Simulation summary

We ran r2SCAN with half a core hole on an O atom (neighbours Zn at 1.93 Å (which has 5 O), Zn at 1.99 Å (4 O), In at 2.09 Å (6 O), Zn at 2.33 Å (5 O)) in amorphous InGaZnO$_4$ (a-InGaZnO$_4$) (defect-free, quenched sample 5, 1 eV broadening, energy scale calibrated to ZnO's measured peak) (remark: not checked against measurements; a learned potential made the glass) and found that its peak cross-section of the O K-edge absorption (1st of 3 peaks) is 1.03 Mb, its peak cross-section of the O K-edge absorption (2nd of 3 peaks) is 1.04 Mb and its peak cross-section of the O K-edge absorption (3rd of 3 peaks) is 0.60 Mb. We ran LAK with a full core hole on r2SCAN geometries on an O atom (neighbours In at 2.04 Å (which has 5 O), In at 2.08 Å (5 O), In at 2.11 Å (5 O)) in amorphous In-Ga-Zn oxide (In:Ga:Zn = 4:1:1) (defect-free, quenched sample 2, 1 eV broadening, energy scale calibrated to ZnO's measured peak) (remark: not checked against measurements; a learned potential made the glass) and found that its peak cross-section of the O K-edge absorption (1st of 4 peaks) is 0.84 Mb, its peak cross-section of the O K-edge absorption (2nd of 4 peaks) is 0.82 Mb, its peak cross-section of the O K-edge absorption (3rd of 4 peaks) is 0.43 Mb and its peak cross-section of the O K-edge absorption (4th of 4 peaks) is 0.43 Mb. When an O atom (neighbours Ga at 1.81 Å (which has 4 O), Zn at 1.93 Å (4 O), Zn at 1.98 Å (4 O)) in a-InGaZnO (In:Ga:Zn = 2:1:1) (defect-free, quenched sample 3, 1 eV broadening, energy scale calibrated to ZnO's measured peak) is calculated with LAK with a full core hole on r2SCAN geometries (remark: not checked against measurements; a learned potential made the glass), the peak cross-section of the O K-edge absorption (1st of 3 peaks) is 1.01 Mb, the peak cross-section of the O K-edge absorption (2nd of 3 peaks) is 0.57 Mb and the peak cross-section of the O K-edge absorption (3rd of 3 peaks) is 0.38 Mb. When an O atom (neighbours Ga at 1.85 Å (which has 4 O), Ga at 1.92 Å (5 O), Zn at 1.99 Å (4 O)) in a-InGaZnO (In:Ga:Zn = 2:1:2) (defect-free, quenched sample 3, 1 eV broadening, energy scale calibrated to ZnO's measured peak) is calculated with r2SCAN with half a core hole (remark: not checked against measurements; a learned potential made the glass), the peak cross-section of the O K-edge absorption (1st of 4 peaks) is 1.02 Mb, the peak cross-section of the O K-edge absorption (2nd of 4 peaks) is 0.99 Mb, the peak cross-section of the O K-edge absorption (3rd of 4 peaks) is 0.89 Mb and the peak cross-section of the O K-edge absorption (4th of 4 peaks) is 0.46 Mb.